Computed values

With r²SCAN+rVV10, we obtain for amorphous InGaZnO4 bearing 6.9 OH per nm², with adsorbed N2H4 (molecularly adsorbed at 0.86 per nm²) (remark: one small patch, and a learned potential made the glass; the surface is metastable, as it has a lower form) an E_def,surf of 0.52 eV, a deformation energy of the adsorbate of 0.09 eV, an adsorbate-surface interaction energy E_int at the adsorbed geometry of -2.04 eV, a dispersion component of the adsorption energy from the nonlocal correlation functional of -0.30 eV, a change in zero-point energy upon adsorption of 0.11 eV and a harmonic wavenumber of the highest-frequency adsorbate mode of 3505 cm-1.